First-principles data

[r²SCAN with a full core hole] low-density non-crystalline InGaZnO4 (mass density 5.53 g/cm³), O atom (neighbours Ga at 1.80 Å (which has 4 O), In at 2.13 Å (5 O), In at 2.20 Å (5 O); 2.74 Å from the defect) at an O vacancy (charge 0; the missing O was bonded to 2 In and 2 Ga; nearest metals Ga at 1.8 Å, In at 1.9 Å, Ga at 2.4 Å, In at 2.6 Å and Ga at 3.4 Å) (remark: such values missed their lab check; a learned potential made the glass): O K-edge absorption onset shift relative to the same atom without the defect = 0.00 eV, O K-edge absorption centroid shift relative to the same atom without the defect = -0.26 eV
[LAK with a full core hole on r²SCAN geometries] amorphous oxide of In and Ga in the atomic ratio 2:1, O atom (of a hydroxyl; neighbours In at 2.13 Å (which has 6 O), In at 2.29 Å (6 O), In at 2.31 Å (5 O); H at 0.989 Å; 0.99 Å from the defect) at interstitial H (charge +1; as a hydroxyl; nearest metals In at 2.3 Å, In at 2.6 Å, In at 2.7 Å, In at 2.7 Å and Ga at 3.0 Å) (remark: such values missed their lab check; a learned potential made the glass): O K-edge absorption onset shift relative to the same atom without the defect = 1.63 eV, O K-edge absorption centroid shift relative to the same atom without the defect = 0.83 eV
[LAK with a full core hole on r²SCAN geometries] amorphous InGaZnO_x (In/Ga/Zn molar ratio 2/3/1), O atom (neighbours Ga at 1.82 Å (which has 4 O), Ga at 1.93 Å (5 O), In at 2.19 Å (5 O), Zn at 2.31 Å (5 O); 2.58 Å from the defect) at an O vacancy (charge +2; the missing O was bonded to 2 In, 1 Ga and 1 Zn; nearest metals In at 2.3 Å, Zn at 2.3 Å, In at 2.9 Å, Ga at 2.9 Å and Ga at 3.4 Å) (remark: such values missed their lab check; a learned potential made the glass): O K-edge absorption onset shift relative to the same atom without the defect = -0.09 eV, O K-edge absorption centroid shift relative to the same atom without the defect = 0.09 eV